Computed values

Formula & System & Functional & Remark & Interface-stack work of separation, weakest plane [J/m^2] \\
\hline
bcc Mo(110) / 7.1 N atoms per nm² / bcc W(110) junction & layers bottom-up, max. strain 0.3%, close-packed directions parallel & RPBE & the same calculation in r2SCAN missed its lab check; an idealized interface & 3.39 \\